Task: estimate the RPBE on rescaled PBEsol geometries result for the titanium mononitride(332) surface (Fm-3m) (unreconstructed, vicinal to Ti-terminated (111), second-lowest-energy step-edge termination (PBEsol, midway chemical potentials), least-coordinated atom Ti with 2 neighbours, deficit of 0.33 N atoms per period relative to bulk and terraces) (remark: not checked against measurements).
Answer: work function Φ 4.06 eV
In experiments on TiN (Fm-3m), the work function is 4.6 eV.

Q: What does r2SCAN+rVV10 on rev-vdW-DF2 geometries give for an ordered monolayer of the carboxylic acid C12H24O3 (R-COOH → RCOO* + H*, R = 11-hydroxyundecyl, H* on a surface anion) on anatase-type TiO2 with a clean exposed (101) plane (remark: not checked against measurements; a small difference, which magnifies errors)?
A: The ΔE per added molecule (2.58 → 3.45 molecules/nm², ΔE < 0 favorable) is -2.0 eV and the ΔE per added molecule (3.45 → 5.17 molecules/nm², ΔE < 0 favorable) is -2.5 eV.

Q: What does r2SCAN+rVV10 give for the reaction Si-O + CH3OH → Si-OCH3 + H-O of one molecule with one Si-O bond in La2Si2O7 with an amorphous structure (in the product state after cleavage of one typical Si–O bond (length 1.66 Å, Si–O–Si angle 118°, Si center bound to 4 O, departing O to 2 Si)) (remark: a learned potential made the glass; other bonds change too)?
A: The Bader charge on Si at the site of attack is 3.21 e, the Bader charge on the leaving O atom is -1.49 e, the q_Bader(O of the molecule) is -1.38 e and the atoms-in-molecules (AIM) net charge of the transferred hydrogen is 0.67 e.

Task: estimate the B2GP-PLYP-D3(BJ)//ωB97X-D3(BJ) result for the gas-phase dissociative electron attachment e⁻ + AlMe2(NC4H8) → AlMe(NC4H8) + CH3⁻ (ligand: pyrrolidino) (remark: not checked against measurements).
Answer: thermochemical reaction threshold ΔE(0 K) 3.54 eV